First-principles data

| formula | symmetry | system | method | remark | result |
|---|---|---|---|---|---|
| layered LiMoO2 | No. 166 | (11-20) facet, 8.3-Å-thick slab | LDA (VWN) | - | density of states within about 0.2 eV of the Fermi level 0.341 states/eV per atom |
| WRuN | No. 129 | - | vdW-DF-C09 | - | density of states within about 0.2 eV of the Fermi level 0.718 states/eV per atom |
| TiPdSi2 | No. 31 | (010) facet, 17.2-Å-thick slab | GGA-PBE | - | density of states within about 0.2 eV of the Fermi level 0.511 states/eV per atom |
| ordered Ta0.5Nb0.5 | - | slab cut parallel to the (010) plane, parent-cubic {110} orientation, thickness of about 14 Å, with replacement of the outermost niobium by vanadium | GGA-PBEsol | - | density of states within about 0.2 eV of the Fermi level 1.503 states/eV per atom |
| β-tin-type InSb | I-4m2 | (100) surface, 5.8 Å film | GGA-PBE | - | density of states within about 0.2 eV of the Fermi level 0.460 states/eV per atom |
| rock-salt lanthanum antimonide | - | (001) facet, 19.6-Å-thick slab | GGA-PBE | doubtful | density of states within about 0.2 eV of the Fermi level 0.106 states/eV per atom |
| manganese phosphide | - | slab cut parallel to the (100) plane, thickness ≈ 8 Å, As substituted for the outermost P | r²SCAN | - | density of states within about 0.2 eV of the Fermi level 0.437 states/eV per atom; spin polarisation near the Fermi level -10.87 %; largest spin moment on one atom 2.832 μB |
| marcasite FeTe2 | Pnnm | (001) surface, 5.8 Å film | r²SCAN | doubtful | density of states within about 0.2 eV of the Fermi level 0.835 states/eV per atom |